Simulation summary

HfSn₂GeO₈ (space group Cm); PBE; mean distance from the Sn site to its 6 nearest neighbours 2.083 Å
CaPbPI (space group Pmm2); PBE; volume 42.1 Å³/atom
Ag5CuIn2 (space group Pmm2), +3% uniaxial strain along [010]; PET-OMAD-S (machine-learned potential); energy relative to the unstrained cell 2.006 meV/atom; uniaxial stress, positive in tension 1.452 GPa
Mg₃Sb₂P₄ (space group P4̄3m), (001) in-plane biaxial strain of +3.6%, no out-of-plane cell relaxation; PBEsol (remark: without LO-TO splitting); highest zone-center phonon 289 cm-1
ZnSiPAs (space group P3m1); PBEsol+D3(BJ); volume 19.7 Å³/atom
Cd₃SeTe₂ (space group P3m1); TPSS; electron effective mass 0.06 m_e
alpha-tungsten trioxide (space group P4/ncc); HSE06@PBE; calculated smallest direct gap 2.815 eV [experiment: WO3 (P21/c): smallest direct gap = 3.5 eV (direct optical gap, photoelectrochemical)]
defect chalcopyrite mercury thiogallate, +2% uniaxial strain parallel to [001]; SCAN; calculated band gap 2.08 eV [experiment: unstrained HgGa2S4 (defect chalcopyrite, I-4): band gap = 2.84 eV (298 K)]
La2Lu2N3F3 (space group Pm), +1% biaxial strain in the (001) plane; r2SCAN; electron effective mass 0.78 m_e
LiCdBi (space group F4̄3m); PET-OMat-S (machine-learned potential); bulk modulus 38 GPa
MoWS4 (space group P-6m2), +0.8% biaxial strain in the (0001) plane; rev-vdW-DF2; hole mass (harmonic mean over directions) 0.694 m_e; energy relative to the unstrained cell 1.836 meV/atom; mean in-plane stress, positive in tension 2.209 GPa
SnGeN₂ (space group P6̄m2); LDA; volume 14.8 Å³/atom